Simulation summary

- Br3V (C2/m), ferromagnetic: rVV10 mean atomic volume 27.1 Å3/atom
- CsHg2Sb2Tl (P-3m1): MACE-MPA-0 (machine-learned potential) mean atomic volume 37.4 Å3/atom
- CaCs2Mn2Te4 (C2/m), +0.8% isotropic strain within the (010) plane: r2SCAN mean atomic volume 37.7 Å3/atom
- Co4CuSe8 (F-43m), -0.5% isotropic strain within the (111) plane: PBEsol mean atomic volume 17.9 Å3/atom